Calculated properties

r2SCAN+rVV10 run on rhombohedral Ba3V2O8(0001) covered by hexagonal NbN(10-10), fit 2 finished: shortest interfacial contact distance = 3.14 Å, interface dipole Δ = 0.970 eV
r2SCAN+rVV10 run on Fm-3m ZrN(100) on Fm-3m Rb2SnCl6(100) finished: shortest interfacial contact distance = 2.56 Å, interface dipole Δ = -1.55 eV
r2SCAN+rVV10 run on hexagonal Ba4Ta2O9(10-10) covered by cubic LaPd3(110), fit 2 finished: shortest interfacial contact distance = 2.43 Å, interface dipole Δ = 1.53 eV
r2SCAN+rVV10 run on orthorhombic RuGa2(001) covered by rhombohedral Bi(0001) finished: shortest interfacial contact distance = 2.69 Å, interface dipole Δ = -0.145 eV